Computed values

When the random-alloy phase of MoxSn1−xNi3 (x = 0.75) in Pmmn, orthorhombic is calculated with r2SCAN, the ΔHf is -0.06 eV/atom. We ran r2SCAN+rVV10 on monoclinic Nb2IrTe6 in C2/m, monoclinic and found that its ΔHf is -0.41 eV/atom. When the random-alloy phase of ZnxMn1−xS (x = 0.5) in F-43m, cubic is calculated with r2SCAN, the ΔHf is -1.04 eV/atom. When the random-alloy phase of HfxSi1−xO2 (x = 0.975) in P21/c, monoclinic is calculated with r2SCAN, the ΔHf is -3.76 eV/atom. We ran r2SCAN+U on the random-alloy phase of Zn(VxRh1−x)2O4 (x = 0.75) in I41/a, tetragonal and found that its ΔHf is -2.06 eV/atom. When the random-alloy phase of AgGaxIn1−xO2 (x = 0.633) in R-3m, rhombohedral is calculated with r2SCAN, the ΔHf is -1.34 eV/atom. When the random-alloy phase of BxCr1−xAs (x = 0.967) in F-43m, cubic is calculated with r2SCAN, the ΔHf is -0.06 eV/atom. When Ta2Ru in I4/mmm is calculated with r2SCAN, the ΔHf is -0.34 eV/atom. We ran r2SCAN+rVV10 on PbTe3 in P4/mmm and found that its ΔHf is -0.18 eV/atom. We ran r2SCAN on a random alloy of Nb0.5Zr0.5C in Fm-3m and found that its ΔHf is -0.83 eV/atom. We ran r2SCAN on the random-alloy phase of CaxCr1−xO (x = 0.75) in Fm-3m, cubic and found that its ΔHf is -2.80 eV/atom. We ran r2SCAN+rVV10 on monoclinic Y4PS in C2/m, monoclinic and found that its ΔHf is -1.38 eV/atom. When the random-alloy phase of MoxV1−xO2 (x = 0.25) in P42/mnm, tetragonal is calculated with r2SCAN+U, the ΔHf is -2.35 eV/atom. When the random-alloy phase of Co2Mn0.5Ta0.5Al in Fm-3m, cubic is calculated with r2SCAN, the ΔHf is -0.44 eV/atom. When NiFe(PO4)2 in R3 is calculated with r2SCAN, the ΔHf is -1.90 eV/atom. Experiment gives CrO2 (P42/mnm) a formation enthalpy of -582 kJ/mol, or -2.01 eV/atom (298 K). We ran r2SCAN+U on orthorhombic chromium(IV) oxide (CrO2) in Pnma, orthorhombic and found that its ΔHf is -2.00 eV/atom.